DFT results

According to r2SCAN with HSE06 band edges + a hydrogenic model with r2SCAN's band mass, Zr replacing Ga (Zr(Ga)) in ZnInGaO4 (space group R3m) (remark: less sure for a partly filled d or f shell; the host's gap may be too narrow; this method missed its lab check) has an E(+/0) - E_VBM of 3.00 eV and a donor ionization energy (+/0) of 0.03 eV. At the HSE06 level, Cd replacing Hf (Cd(Hf)) in o-HfO2 (space group Pca21) (remark: the host's gap may be too narrow) shows an E(0/2-) - E_VBM of 1.17 eV and an E_CBM - E(0/2-) of 4.90 eV. According to r2SCAN, Cr replacing Ti (Cr(Ti)) in anatase TiO2 (global-minimum configuration found for each charge state) (remark: not checked against measurements) has an E(+/0) - E_VBM of 0.97 eV, a pressure derivative of the (+1/0) level position above the valence-band maximum of -6 meV/GPa and a pressure coefficient of the depth of the (+1/0) charge transition level below the conduction band edge of 3 meV/GPa. According to HSE06 on r2SCAN geometries, an La atom inserted into amorphous Al2SiO5 (ground-state site in each structural model, averaged over models) (remark: not checked against measurements; a learned potential made the glass; charge or spin leaves the guest in some cells) has an E(+/0) - E_VBM of 4.38 eV. According to DD-RSH-CAM, a substitutional O impurity (O(Te)) in t-Te (remark: an unsure finite-size correction; a charge may not be stable; spin-orbit coupling matters here, and is left out; this method missed its lab check) has an E(0/2-) - E_VBM of 0.36 eV and an E_CBM - E(0/2-) of 0.09 eV. According to DD-RSH-CAM + a hydrogenic model with r2SCAN's band mass, a Na interstitial (Na(i)) in zinc-blende ZnSe (remark: a lower state may be missing; this method missed its lab check) has an E(+/0) - E_VBM of 3.06 eV and a donor ionization energy (+/0) of 0.02 eV. At the r2SCAN+rVV10 level, iron adatom on free-standing single-layer phosphorene (remark: depends on the cell's size; the same atoms are lower as another defect; such values missed their lab check) shows an acceptor ionization energy (0/-) of 1.31 eV, an E_CBM - E(0/-) of -0.28 eV and a (0/-1) charge transition level relative to the vacuum level of -3.88 eV. According to HSE06, the N_O defect in a-In-Ga-Zn-O with a cation ratio of In:Ga:Zn = 2:2:1 (threefold O site in the pristine host, with Ga at 1.86 Å and In at 2.09 and 2.23 Å) (remark: a learned potential made the glass; not checked against measurements, and a related check on crystals missed; one site in one model; includes a lasting rearrangement of the glass) has an E(+/-) - E_VBM of 1.80 eV. According to HSE06, Fe replacing Ga (Fe(Ga)) in monoclinic Ga2O3 (Ga site in a shell of 6 O, mean radius 2.00 Å, charge states +1 and 0 with net moments of 4 μB and 5 μB respectively) (remark: the spin is unsure) has an E(+/0) - E_VBM of 0.65 eV and a donor ionization energy (+/0) of 3.56 eV. At the r2SCAN+rVV10+SOC level, the Ge vacancy in free-standing puckered monolayer GeS (remark: an unsure charge correction; such values missed their lab check) shows an E(2+/+) - E_VBM of -1.08 eV, an E_CBM - E(2+/+) of 3.04 eV and a (+2/+1) charge transition level relative to the vacuum level of -6.42 eV. According to G₀W₀@r2SCAN + r2SCAN relaxation energies, Ir replacing Si (Ir(Si)) in β-Si3N4 (space group P63/m) (remark: spin-orbit coupling matters here, and is left out; less sure for a partly filled d or f shell; an unsure finite-size correction; the carriers may be the host's own; a charge may not be stable; the host's gap may be too narrow; not converged with the cell's size; not checked against measurements) has an E(4-/5-) - E_VBM of 5.84 eV. At the G₀W₀@r2SCAN + r2SCAN relaxation energies level, Ba on Ga's site in zinc-blende GaAs (space group F-43m) (remark: not converged with the cell's size; spin-orbit coupling matters here, and is left out; not checked against measurements) shows an E(+/0) - E_VBM of 0.39 eV.